## MgNb2O6 [P42/mnm, tetragonal]
r2SCAN meta-GGA results
ρ_calc: 4.95 g cm⁻³
decomposition energy (negative if stable): 36 meV per atom
cohesive energy E_c: 6.47 eV atom⁻¹
measured: MgNb2O6 (magnocolumbite, Pbcn): density = 4.99 g/cm³

## V3Ru4Si [R-3m], (11-20) surface, slab: large
RPBE results
DFT-RPBE CO adsorption energy: -1.729 eV

## (11-21)-oriented Hf3Nb2Ga3 surface [P63/mcm, hexagonal]
r2SCAN meta-GGA results
surface energy σ: 2.3 J/m2

## Y2HfO5 [Cmcm, orthorhombic]
r2SCAN meta-GGA results
volume: 16 A^3/atom

## Ni16Ti7RuO32 [P-43m, cubic]
HSE06 hybrid DFT results
remark: the magnetic order is undecided
maximum magnetic moment on an individual atom: 1.71 μB
saturation magnetisation μ_0M_s: 0.16 T
ferromagnetic stabilization energy relative to the lowest competing magnetic order: -5 meV per magnetic atom

## Sc2Ir2O7 [Fd-3m], (331) surface
r2SCAN meta-GGA results
surface energy σ: 1.6 J/m2

## (0001)-oriented Rb2In4O7 surface [P-31m, trigonal]
r2SCAN meta-GGA results
surface energy σ: 0.9 J/m2

## Li2MnSiS4 [I-4, tetragonal]
r2SCAN meta-GGA results
ρ_calc: 2.33 g cm⁻³
decomposition energy (negative if stable): 6 meV per atom
cohesive energy E_c: 4.06 eV atom⁻¹

## LiSr2Nb3O10 [I-4m2, tetragonal]
HSE06 hybrid DFT results
theoretical energy band gap: 3.0 eV

## RbNb6S8 [P-3, trigonal]
r2SCAN meta-GGA results
formation energy per atom: -1.4 eV atom⁻¹

## Cu2ZnSiSe2S2 [C2], V on Cu's site
the study of a defect (r²SCAN, along one configuration coordinate) results
defect luminescence FWHM at room temperature: 0.22 eV
defect Huang-Rhys factor S: 4.4

## CaNiBN [P4/nmm, tetragonal]
DFT (PBEsol) results
volume: 11 A^3/atom

## Zn3TeSe2 [P3m1, trigonal]
r²SCAN+rVV10 results
net magnetic moment μ: 0.0 Bohr magnetons per atom

## Mo2Co21B6 [Fm-3m]
r2SCAN meta-GGA results
shear modulus of elasticity: 115 GPa
Young's modulus (Y): 299 GPa

## Ge2Te3 [C2/m]
r²SCAN+rVV10 results
bulk modulus: 12 GPa

## K2CoO4 [Pnma, orthorhombic]
r2SCAN meta-GGA results
ρ_calc: 2.96 g cm⁻³
cohesive energy E_c: 3.74 eV atom⁻¹